r2SCAN predicts that $\mathrm{Pd_{Ir}}$ in ThIr$_3$B$_2$ (space group P6/mmm, hexagonal) (1 in 18) has a density of states within about 0.4 eV of the Fermi energy of 0.353 states/eV per atom.
r2SCAN gives Ge$_3$Si$_5$ (space group Amm2, orthorhombic) (under +1% of biaxial strain in the (100) plane ({110} on the underlying cubic axes)) a theoretical largest energy gap near the Fermi level of 0.500 eV and a theoretical electronic gap between occupied and empty levels of 0.500 eV.
PBE predicts that CaSnTe2 (space group P4/mmm) has a volume per atom of 33.0 Å3/atom.
WC gives $\mathrm{V_{N}}^{0}$ (next to 6 Li and 1 Mo) in Li$_{12}$WMoN$_8$ (space group P$\bar{4}$m2, tetragonal) (44-atom cell) a net spin magnetic moment per cell of 1 Bohr magnetons and a maximum local spin moment of 0.394 Bohr magnetons.
r2SCAN predicts that $\mathrm{Al_{Sb}}^{0}$ in InAlAsSb (space group R3m, rhombohedral) (28-atom cell) (remark: doubtful: the moment doesn't fit the electron count, so bands are partly filled on this k-mesh) has a net spin magnetic moment per cell of 1.32 Bohr magnetons and a maximum local spin moment of 0.098 Bohr magnetons.
PBE predicts that Ag$_3$TeS$_3$Cl (space group R3m, rhombohedral) has an enthalpy of formation of -0.18 eV atom⁻¹.
r2SCAN gives the (010) surface plane of Al$_5$PAs$_3$Sb (space group Cm, monoclinic) (6.1 Å film) a specific surface energy of 0.87 J/m2.
optB88-vdW predicts that Sc$_3$AlIn$_2$N$_6$ (space group C2/m, monoclinic) (remark: doubtful) has a hole effective mass (harmonic mean over directions) of 0.692 mₑ.
r2SCAN gives $\mathrm{La_{Hf}}$ in HfSiC$_2$ (space group R3m, rhombohedral) (1 in 7) an a of 3.321 Å, a lattice parameter c of 16.93 Å, an average distance from the dopant site to its 4 nearest neighbors of 2.383 Å and a volumetric strain based on volume per atom of 2.930 %.
optB88-vdW predicts that $\mathrm{Hf_{Ti}}$ in C54 titanium disilicide (1 in 12) has a density of states within about 0.4 eV of the Fermi energy of 0.367 states/eV per atom.
PBEsol gives a neutral Bi vacancy in Li5Bi (space group R32) (24-atom cell) a density of states within about 0.4 eV of the Fermi energy of 0.425 states/eV per atom.
PBEsol gives the (100) surface plane of Co$_6$Pd (space group C2/m, monoclinic) (3.9 Å film) a magnetic moment per atom of 1.61 μB per atom.
PBEsol gives In$_4$AlAs$_2$Sb$_3$ (space group Cm, monoclinic) an a of 7.683 Å, a unit-cell edge length b of 4.436 Å and a lattice parameter c of 18.32 Å.
PBEsol predicts that WMo$_3$ (space group R$\bar{3}$m, rhombohedral) has a density of states within about 0.4 eV of the Fermi energy of 0.604 states/eV per atom.
PBEsol predicts that the (100) surface plane of Ga$_3$As$_2$Sb (space group Imm2, orthorhombic) (4.1 Å film) has a nearest-neighbor distance averaged over all atoms of 2.440 Å, a geometric slab thickness excluding atomic radii of 2.973 Å and a shortest nearest-neighbor distance of 2.401 Å.
PBEsol gives a two-dimensional crystal of In$_2$TeSe a theoretical band gap of 1.35 eV.